DFT results

calcium-doped Hf0.5Zr0.5O2 in the polar Pca2_1 phase, Ca on 3.12% of cation sites with compensating V_O on 1.56% of O sites ((001) epitaxial film, +2% biaxial strain, alloy modeled by one Zr16Hf15CaO63 SQS) was studied in DFT-PBEsol (remark: not checked against measurements), where its unit-cell edge length a equals 5.350 Å, its b equals 5.140 Å and its unit-cell parameter c equals 5.015 Å. Al-substituted anatase TiO2 with 4 Al on the Ti sublattice and 2 vacancies on the O sublattice per 16 f.u. (lowest-energy arrangement identified, zero stress, space group P-1, ideal anatase cell setting with a ≤ b) was studied in DFT (LDA) (remark: not checked against measurements; a lower form of the anatase cell exists), where its unit-cell edge length a equals 3.507 Å, its lattice constant b equals 3.772 Å, its c-axis length equals 9.907 Å, its volume per f.u. equals 32.47 Å³ and its largest cell-angle deviation Δθ_max from 90° equals 7.6 degrees. Within DFT-PBEsol, B3 (zinc blende) Al0.75Sc0.25N containing 18.8 at.% substitutional Zn (cation-site basis) and 6.25% compensating V_N (N-site basis) (unstressed, disorder represented by a single Al27Sc12Zn9N45 quasirandom cell) (remark: not checked against measurements) is found to have a unit-cell edge length a of 4.540 Å. lanthanum-doped wurtzite AlN (33.3% of cation sites) ((0001) epitaxial film, -1% biaxial strain, alloy modeled by one Al32La16N48 SQS) was studied in r2SCAN+rVV10 (remark: not checked against measurements), where its unit-cell edge length a equals 3.344 Å and its unit-cell parameter c equals 5.447 Å.